formula; space group; theory; remark; incompressibility [GPa]
SnPtS₂Te₂; P3m1; rVV10; doubtful: it relaxed to a cell whose proportions differ from the given one's by over 8%; 43
Mo₂SeTe₃; P2/m; rVV10; -; 42
AgInS₂O₈; C2/m; r²SCAN; -; 44
MgCdSe₂; Cm; MACE-MPA-0 (machine-learned potential); -; 42
Fe2Co2Pd4AsP3; Fmm2; PBEsol; -; 203
TaNb3Ni4Si4; Pm; r²SCAN; -; 225
Rh₅Pt₃; P4/mmm; PET-OMAD-S (machine-learned potential); -; 290
Cr₃Au₅; Cmmm; PBEsol; "not the ground state; doubtful: it relaxed to a cell whose proportions differ from the given one's by over 8%"; 138
L12 MnNi3; Pm-3m; r²SCAN; -; 186
HgMoIr₂; P4/mmm; HSE06; -; 238
Ag₃GaAl₂; Pmmn; PET-OMAD-S (machine-learned potential); -; 96
Co₅PdNi₆; Cmmm; PBEsol; -; 230
K2SiAsP; Ima2; PBEsol; -; 25
Cr₂Co₂NiPt₃; Fmmm; PBEsol; doubtful; 232
Co2Ni; I4/mmm; MEAM (force field); -; 200
NbMo3; Immm; PBEsol; -; 257